{"compound": "Nb2TiVO8", "space_group": "Cm", "system": "+1.5% uniaxial strain along [001]", "method": "PBE", "net magnetic moment μ [μB per atom]": 0.19}
{"compound": "Mo2SSe2Te", "space_group": "P3m1", "method": "HSE06", "calculated band gap [eV]": 0.80}
{"compound": "InGa2AlO6", "space_group": "R3", "system": "R3 order with 46% unlike pairs", "method": "PBE", "ρ [g/cm³]": 5.944, "average nearest-neighbor distance [Å]": 1.962, "lattice parameter a [Å]": 5.149, "c-axis length [Å]": 27.54}
{"compound": "SnSb2S2Te2", "space_group": "I-4m2", "method": "MACE-MPA-0 (machine-learned potential)", "volume per atom [Å3/atom]": 28.9}
{"compound": "hcp Au", "space_group": "P63/mmc", "system": "+1.6% biaxial strain in the (11-20) plane", "method": "PBE+D3", "electronic density of states near the Fermi level (within about 0.2 eV) [states/eV per atom]": 0.306, "mean magnitude of the group velocity on the Fermi surface [10⁵ m/s]": 12.55, "average in-plane stress (tensile positive) [GPa]": 1.389}
{"compound": "HoRu2Sn2", "space_group": "I4/mmm", "method": "PET-OMat-S (machine-learned potential)", "volume per atom [Å3/atom]": 21.6}
{"compound": "Sc5In2N7", "space_group": "I4/mmm", "method": "PET-OMat-S (machine-learned potential)", "lowest zone-center optical phonon frequency (negative if imaginary) [cm-1]": 84.40}
{"compound": "AlTaO4 (aluminum tantalate)", "space_group": "Cmc2_1", "system": "+1.5% [001] uniaxial strain", "method": "LDA", "remark": "doubtful", "directionally averaged hole effective mass (harmonic mean) [m₀]": 1.380}